DFT results

According to transition-state theory on ωB97M-V//r2SCAN+rVV10 with a CCSD(T) cluster correction, the etch step (*Si)2(*SiH)SiH + HF(g) → (*Si)2(*SiH)SiF + H2(g) (HF replacing H) on Si(100)-(2×1):H with one H on each dimer atom (1.18 nm² surface cell) (remark: r2SCAN+rVV10 missed its lab check on barriers) has a log10 of the rate of crossing the barrier in s⁻¹ (from the gas at 1 Torr, per free site, 25 °C) of -20.4, a log10 of the rate of crossing the barrier in s⁻¹ (from the gas at 1 Torr, per free site, 250 °C) of -10.2, a log10 of the rate of crossing the barrier in s⁻¹ (from the gas at 1 Torr, per free site, 600 °C) of -4.7, a log10 of the rate constant of crossing the barrier in s⁻¹ (from the adsorbed state, 25 °C) of -14.0 and a log10 of the rate constant of crossing the barrier in s⁻¹ (from the adsorbed state, 250 °C) of -2.8.
According to LDA, polar Pca2₁ orthorhombic Hf0.5Zr0.5O2 ((011) film, +2% biaxial strain, Hf16Zr16O64 SQS cell, single domain, axis 1 = long axis, axis 3 ∥ P (fluorite reference)) (remark: not checked against measurements) has an elastic constant C44 of 89 GPa, an elastic constant C55 of 83 GPa and an elastic constant C66 of 125 GPa.
At the r²SCAN level, a substitutional fluorine impurity (F_O) in amorphous In-Ga-Zn-O of composition In:Ga:Zn = 5:1:6 (fluoride-type F with bonds of 1.99 Å to Ga and of 2.19 and 2.37 Å to In, defect in the +1 state) (remark: a learned potential made the glass) shows a highest harmonic wavenumber of the defect's atoms, with the host held of 397 cm-1 and a Bader charge of that F of -0.79 e.
At the r²SCAN level, an O atom (bonded to 4 Zn; 2.89 Å from the defect) at an O vacancy (charge +2; the missing O was bonded to 2 In and 2 Zn; nearest metals In at 1.8 Å, Zn at 2.2 Å, Zn at 2.5 Å, In at 2.9 Å and Zn at 3.2 Å) in amorphous InZnO_x (In/Zn = 1/5) (remark: such values missed their lab check; a learned potential made the glass) shows a quadrupole coupling C_Q of ¹⁷O of -2.07 MHz and a field-gradient asymmetry η of 0.70.
According to ωB97M-V//ωB97X-D3(BJ), the reaction SeF6(g) + e⁻ → SeF5(g) + F⁻(g) (remark: not checked against measurements) has a thermochemical threshold energy at 0 K of 0.29 eV.
According to LDA on rescaled PBEsol geometries, the (331) surface of NiSi2 (fluorite structure, unreconstructed, terrace ending in a whole Si-Ni-Si layer, vicinal to (111), second lowest-energy edge termination in PBEsol at midway chemical potentials, whose least coordinated atom is Ni with 4 neighbours, with 1 fewer Si atom per period than the crystal and its terraces would have) (remark: not checked against measurements) has a surface energy (chemical potentials midway between the pure elements' limits) of 1.66 J/m².
According to r²SCAN, an O atom (bonded to 1 In, 1 Ga and 1 Zn; 2.22 Å from the defect) at an O vacancy (charge +2; the missing O was bonded to 3 In and 1 Zn; nearest metals In at 2.1 Å, In at 2.4 Å, Zn at 2.5 Å, In at 2.8 Å and Zn at 3.1 Å) in amorphous indium gallium zinc oxide with an atomic ratio of In:Ga:Zn = 2:1:1 (remark: not checked against measurements; a learned potential made the glass; includes a lasting rearrangement of the glass; without the cell's charged background, about 0.2 eV higher per unit of positive charge; with the core hole its sign may differ) has an initial-state O 1s binding-energy shift (relative to its element's mean in the defect-free film) of -0.17 eV and an initial-state O 1s binding-energy shift (relative to the same atom without the defect) of 0.10 eV.
At the rev-vdW-DF2 level, the band of the in-plane vibration of H bonded to three Ru (the higher in wavenumber of 2 such; one mode per cell) at the reacting site before the step Me* + H* → CH4 (earlier: CH4 dissociates at a bond to H) on bare ruthenium (0001) substrate (cell area 1.0 nm²) (remark: such values missed their lab check in r2SCAN+rVV10) shows a harmonic wavenumber of 870 cm-1.
At the RPBE on r2SCAN+rVV10 geometries level, single molybdenum atom on free-standing graphene with a C monovacancy under a 2% biaxial tensile strain (remark: the same calculation in r2SCAN+rVV10 missed its lab check) shows a binding energy (at its deepest site, against the free atom, positive if bound) of 7.18 eV, an energy relative to the free atom (at the transition state for passing through) of -3.30 eV, an energy relative to an adatom on the pristine sheet (at its deepest site) of -7.30 eV and an energy relative to an adatom on the pristine sheet (at the transition state for passing through) of -3.41 eV.
According to PBEsol on HSE06 geometries, F on C's site next to P on Si's site in 4H-SiC (P63mc) (4H polytype, charge +1, spin 1/2, on the hexagonal site of Si and the quasi-cubic site of C, about C1 symmetry) has a net spin on all the C atoms of 0.25 electrons, a net spin on all the F atoms of 0.06 electrons, a net spin on all the P atoms of 0.10 electrons and a net spin on all the Si atoms of 0.59 electrons.
At the HSE06 on r2SCAN geometries level, an O atom (bonded to 1 In and 2 Ga; 2.70 Å from the defect) at interstitial H (charge -1; as H on metal; nearest metals Ga at 1.6 Å, Ga at 2.1 Å, Zn at 2.9 Å, Ga at 3.2 Å and Ga at 3.2 Å) in amorphous In-Ga-Zn oxide (In:Ga:Zn = 2:1:2) (remark: such values missed their lab check; a learned potential made the glass; usually not the lowest form at this charge) shows a quadrupole coupling C_Q of ¹⁷O of 6.01 MHz.
According to r²SCAN, an O atom (bonded to 1 In, 1 Ga and 1 Zn; 2.75 Å from the defect) at an O vacancy holding one H (charge -1; as H on metal; the missing O was bonded to 3 In and 1 Zn; nearest metals In at 1.9 Å, In at 2.2 Å, In at 2.2 Å, In at 2.4 Å and Zn at 2.9 Å) in amorphous In-Ga-Zn oxide (In:Ga:Zn = 4:2:3) (remark: such values missed their lab check; a learned potential made the glass; it may ionize in a larger cell; metals trap two of the electrons, and in HSE06 such forms are almost never as stable as charge +1) has a quadrupole coupling C_Q of ¹⁷O of 4.81 MHz and a field-gradient asymmetry η of 0.44.
According to r2SCAN+rVV10, HfCl4(ads) on clean Al(111) (adsorbed as the whole molecule, 0.91 per square nanometre) (remark: some Bader basins are ill defined) has a net Bader charge on the adsorbate of -0.89 e.
According to rev-vdW-DF2//r2SCAN+rVV10, EtSH adsorbed on hydroxylated monoclinic HfO2(001), with 7.6 bridging OH per nm² (adsorbed as the whole molecule, 0.95 per square nanometre) (remark: not checked against measurements) has an adsorption energy (negative if bound) of -0.78 eV.
At the r2SCAN+rVV10 level, the short-circuited W(110)/Pca2_1-Hf0.5Zr0.5O2(001)/W(110) heterostructure (ordered-alloy slab of 8 cation planes, bcc W strained to fit the slab, abrupt single-domain approximation, all terminating cations at the upper interface exchanged for Al with 1/2 O taken out there for each, downward polarization with respect to cubic fluorite) (remark: not checked against measurements) shows an out-of-plane electric field in the film (negative if it opposes the polarization) of -2.4 MV/cm.
According to PBEsol, LaScO3 perovskite (monodomain Pnma phase, (110) film biaxially strained by -2%, pseudocubic setting with a ≤ b, fixed-strain response at 0 K) (remark: not checked against measurements) has a mean static permittivity of 29.0, a static permittivity normal to the film of 28.6, a static permittivity along a of 29.6, a static permittivity along b of 29.6 and a static permittivity along c of 27.8.